{"formula": "α-cristobalite SiO2(101) with 4.9 Si-CH3 per nm²", "case": "band of the umbrella of CH3 bonded to Si (8 modes per cell), 1.6 nm² per periodic cell", "xc": "PBEsol", "remark": "not checked against measurements; rough, from few k-points", "in-plane IR intensity per cell (x + y) [km/mol]": 48}
{"formula": "bare InP(110) surface with no adsorbates", "case": "band of the umbrella of CH3 bonded to Si (3 modes per cell) at the reacting site after the step SiMe3(NMe2) → SiMe3* + NMe2*, 1.5 nm² per periodic cell", "xc": "PBEsol", "remark": "not checked against measurements; the product may have lower forms", "surface-normal component of the infrared intensity per cell [km/mol]": 8.0}
{"formula": "reaction Ru(CH2CHCHCH2)(PhEt)* → Ru(CH2CHCHCH)(PhEt)* + H* on Ru(0001) precovered with 1.3 PhEt per nm²", "case": "1.59 nm² cell, PhEt: ethylbenzene", "xc": "RPBE//rev-vdW-DF2", "ETS(covered) − ETS(clean), both relative to the gas phase [eV]": 1.53}
{"formula": "amorphous InGaZnO4 with 6.9 OH groups/nm²", "case": "C atom (bonded to H and 2 C; one of 5 alike) of intact adsorbed aniline, surface concentration Γ = 0.86 nm⁻²", "xc": "r2SCAN ΔSCF on r2SCAN+rVV10 geometries", "remark": "not checked against measurements; one small patch, and a learned potential made the glass; the surface is metastable, as it has a lower form", "C 1s XPS binding-energy shift w.r.t. C bonded to H and 2 C in gas-phase benzenamine, averaged over 5 such atoms [eV]": -0.09, "initial-state part of the C 1s shift (relative to C bonded to H and 2 C in gaseous aniline, a mean over 5 such atoms) [eV]": 0.93, "final-state (screening) part of the C 1s shift (relative to C bonded to H and 2 C in gaseous aniline, a mean over 5 such atoms) [eV]": -1.02}
{"formula": "TiB2", "sg": "No. 191", "case": "Rh_Ti defect", "xc": "r2SCAN", "Bader charge on Rh [e]": 0.10, "local magnetic moment on Rh [μ_B]": 0, "defect relaxation volume [Å3]": 1.1, "shortest rhodium-boron distance [Å]": 2.40, "shortest rhodium-titanium distance [Å]": 3.03}
{"formula": "near-interface V_C at SiO2/4H-SiC(1-100)", "case": "3.8 Å into the 4H-SiC from interface 2, at a site bonded to 4 Si, Fermi level at the VBM of 4H-SiC, against graphite", "xc": "HSE06", "remark": "one site in one model; not checked against measurements", "defect formation energy in charge state +2 [eV]": 1.69, "defect formation energy in charge state +1 [eV]": 3.09, "defect formation energy in charge state 0 [eV]": 4.62, "defect formation energy in charge state -1 [eV]": 7.32, "defect formation energy in charge state -2 [eV]": 10.03}
{"formula": "a-In–Ga–Zn–O with cation ratio In:Ga:Zn = 1:3:6", "case": "Zn atom (bonded to 4 O; 3.48 Å from the defect) at an O vacancy (charge +2; the missing O was bonded to 1 In, 1 Ga and 2 Zn; nearest metals Ga at 2.2 Å, Zn at 2.2 Å, Zn at 2.3 Å, In at 2.5 Å and Zn at 2.9 Å)", "xc": "LAK on r2SCAN geometries", "remark": "such values missed their lab check; a learned potential made the glass", "nuclear quadrupole coupling constant C_Q of ⁶⁷Zn [MHz]": 25.0}
{"formula": "AlAs", "sg": "No. 216", "case": "primary knock-on arsenic atom, struck atom bonded to 4 Al, 32.6 eV transferred, single event, 144 atoms per cell, 0 K, initial momentum ~3° off [110] and 33° off the direction to a bonded atom, As lying 4.0 Å downrange at a lateral offset of 0.2 Å", "xc": "r2SCAN molecular dynamics", "distance between the recoiling atom and its original site 6.18 fs into the recoil [Å]": 0.56, "distance between the recoiling atom and its original site 8.74 fs into the recoil [Å]": 0.78, "distance between the recoiling atom and its original site 12.78 fs into the recoil [Å]": 1.12, "distance between the recoiling atom and its original site 18.66 fs into the recoil [Å]": 1.56, "distance between the recoiling atom and its original site 26.61 fs into the recoil [Å]": 2.10, "distance between the recoiling atom and its original site 40.96 fs into the recoil [Å]": 2.74}
{"formula": "bare A face of GaAs(111) reconstructed with 2×2 periodicity", "case": "reaction H2S(g) → SH* + H* (dissociative adsorption; SH goes to the Ga atom and H to the As atom) at two bonded surface atoms (bare Ga and bare As), in-plane supercell area 1.66 nm²", "xc": "r2SCAN+rVV10", "net Bader charge of the reacting Ga atom at the saddle point [e]": 0.80, "net Bader charge of the reacting As atom at the saddle point [e]": -0.55, "net Bader charge of the reacting S atom at the saddle point [e]": -0.34, "net Bader charge of the reacting H atom at the saddle point [e]": 0.08}
{"formula": "bare Cu(100) surface", "case": "S atom (bonded to H and C, and to 2 Cu of the surface) of intact adsorbed EtSH, surface concentration Γ = 0.99 nm⁻²", "xc": "r2SCAN ΔSCF on r2SCAN+rVV10 geometries", "remark": "not checked against measurements", "core-level S 2p3/2 binding-energy shift (relative to S bonded to H and C in gaseous EtSH, after adding the adsorbate-free surface's work function) [eV]": -0.55, "initial-state part of the S 2p3/2 shift (relative to S bonded to H and C in gaseous EtSH, after adding the adsorbate-free surface's work function) [eV]": 2.63, "final-state (screening) part of the S 2p3/2 shift (relative to S bonded to H and C in gaseous EtSH, after adding the adsorbate-free surface's work function) [eV]": -3.18}
{"formula": "wurtzite AlN", "case": "nearest-neighbor Mg_Al–V_N pair, charge +1, spin 1/2, about Cs symmetry, nucleus: Al with 4 N at 1.87 to 1.92 Å, 2.98 Å from the atom with the most spin, mean of 2 alike", "xc": "HSE06", "remark": "the isotropic part lacks core polarization", "smallest-magnitude principal value of the ²⁷Al hyperfine tensor [MHz]": 6.23, "intermediate-magnitude principal value of the ²⁷Al hyperfine tensor [MHz]": 6.30, "aluminum-27 A-tensor principal value with the largest magnitude [MHz]": 7.93}
{"formula": "CCCH2CC(O)O(a) → CCH2CC(O)O(a) + C(a) on the iridium (100) surface", "xc": "harmonic transition-state theory on optB88-vdW//rev-vdW-DF2", "remark": "the same calculation in rev-vdW-DF2 missed its lab check on barriers", "log10(k1/s⁻¹), forward step, T = 200 °C": 4.1, "log10(k1/s⁻¹), forward step, T = 300 °C": 5.7, "log10(k1/s⁻¹), forward step, T = 400 °C": 6.8, "log10 of the reverse reaction rate per site in s⁻¹ at unit coverages and 300 °C": 0.6}
{"formula": "oxidative reaction between the HO2⁻ ion and the Si–H bond of SiH(SiH3)2–H (a molecular model of silicon) in aqueous medium", "case": "stepwise oxidation mechanism, 2 additional explicit waters, etchant concentration 1 mol/L", "xc": "ωB97M-V/SMD//B3LYP-D4", "remark": "this method missed its lab check", "ΔEel(separated reactants → reactant complex) [kJ/mol]": -28.4, "electronic energy ΔE of the first TS (formation of the silicon-oxygen bond) with the isolated reactants as zero [kJ/mol]": -26.2, "adduct-intermediate electronic energy measured from the reactants at infinite separation [kJ/mol]": -40.4, "electronic energy of the post-reactive complex measured from the reactants at infinite separation [kJ/mol]": -464.0}
{"formula": "a-In–Ga–Zn–O with cation ratio In:Ga:Zn = 3:1:1", "case": "O atom (bonded to 1 In and 2 Ga at 1.83 to 2.11 Å), sample 5, generated by quenching, no defect introduced", "xc": "HSE06 on r2SCAN geometries", "remark": "such values missed their lab check; a learned potential made the glass", "nuclear quadrupole coupling constant C_Q of ¹⁷O [MHz]": 4.99}
{"formula": "fluorinated monoclinic HfO2(-111) surface with 18.3 F atoms per nm²", "case": "recoil ejection of HfF from the surface, E_kick = 22.25 eV away from the surface along its normal, on HfF as a whole incl. bridging ligands, single run, 4 Hf-O, 3 Hf-F and 1 F-Hf anchoring bonds, Hf 2.72 Å below the topmost atom, 1.31 nm² cell, 0 K, fragment tracked as kicked atoms with attached ligands, dissociated ones removed", "xc": "r2SCAN molecular dynamics", "remark": "may be off, as the trajectory didn't conserve energy well", "rise of the departing fragment at 247.39 fs [Å]": 6.53, "rise of the departing fragment at 285.38 fs [Å]": 7.02, "rise of the departing fragment at 327 fs [Å]": 7.52, "rise of the departing fragment at 367.49 fs [Å]": 8.03}
{"formula": "ordered Mg0.5Zn0.5O", "sg": "No. 26", "case": "Fe_Zn defect, alloy with ordered site occupancies", "xc": "r2SCAN with HSE06 band edges", "remark": "such peaks were too low in GaN; this method missed its lab check on levels", "free-to-bound emission peak (radiative hole capture, initial q = 0) [eV]": 2.36}